DFT results

Crystal; Method; Density of states within about 0.2 eV of the Fermi level [states/eV per atom]; Mean Fermi velocity [10⁵ m/s]; Shear modulus (Hill average) [GPa]; Young's modulus (Hill average) [GPa]; Elastic constant C11 [GPa]; Elastic constant C12 [GPa]; experimental value
Nb; GGA-PBE; 1.532; 5.530; 31.52; 89.12; 252.2; 131.8; shear modulus = 37.5 GPa (bcc, polycrystal, 298 K, commercial purity), Young's modulus = 100 GPa (bcc), C11 = 252.7 GPa (bcc, single crystal), C12 = 132.9 GPa (bcc, 298 K)